According to transition-state theory on optB88-vdW//r2SCAN+rVV10, the reaction Ru(tmm)(CO)3 → Ru(tmm)(CO)2* + CO (Ru(tmm)(CO)3 = tricarbonyl(trimethylenemethane)ruthenium) at a full inhibitor layer of 2,2,6,6-tetramethyl-3,5-heptanedione (enol) (bound by Hthd + OH* → C11H19O2* + H2O; 1.4 per nm²) on amorphous SiO2 with 4.1 OH per nm² (1.45 nm² cell, gas at 10 Pa) (remark: not checked against measurements; one patch of a glass that a learned potential made; the reference layer relaxed to a lower form; the separated products may be too high; the slab has a lower form; with estimated vibrations) has a log10(k$_{des}$/s⁻¹) of the gaseous product at 250 °C of 12.7.
According to transition-state theory on ωB97M-V//r2SCAN+rVV10, the reaction O-H* + Hf(OtBu)4 → O-Hf(OtBu)3* + tBuOH (Hf(OtBu)4 = tetrakis(tert-butoxo)hafnium) at a full inhibitor layer of aniline (bound by aniline + OH* → C6H6N* + H2O; 4.2 per nm²), less one molecule per cell, on a-HfO$_2$ with an OH site density of 6.7 sites/nm² (supercell area 1.19 nm², p$_{gas}$ = 10 Pa) (remark: not checked against measurements; a surface atom is drawn up, over an unknown barrier; one patch of a glass that a learned potential made; with estimated vibrations) has a log10(k$_{des}$/s⁻¹) of the gaseous product at 250 °C of 12.4.
According to transition-state theory on optB88-vdW//r2SCAN+rVV10, the reaction N-H* + SiH2(NEt2)2 → N-SiH2(NEt2)* + HNEt2 (SiH2(NEt2)2 = bis(diethylamino)silane) on a-Si$_3$N$_4$ slab terminated by NH$_2$ (4.3 nm⁻²) and NH (4.3 nm⁻²) (supercell area 2.33 nm², p$_{gas}$ = 10 Pa) (remark: not checked against measurements; its edge-sharing tetrahedra may be unusually reactive; one patch of a glass that a learned potential made; the slab has a lower form) has a log10(k$_{des}$/s⁻¹) of the gaseous product at 250 °C of 12.9.
At the transition-state theory on r2SCAN+rVV10 level, the reaction C3H9OSi* + H* → C3H10OSi at a full inhibitor layer of (diethylamino)trimethylsilane (bound by SiMe3(NEt2) + H* → SiC3H9* + C4H11N; 2.7 per nm²) on a-Al$_2$O$_3$ with an OH site density of 7.2 sites/nm² (supercell area of 1.11 nm²) (remark: this method missed its lab check on layers' densities and losses; one patch of a glass that a learned potential made; the slab has a lower form) shows a log10(k$_{des}$/s⁻¹) of the gaseous product at 250 °C of 9.1.